Li6WN4 (P42/nmc) by DFT (r2SCAN) => ΔH_f -0.91 eV atom⁻¹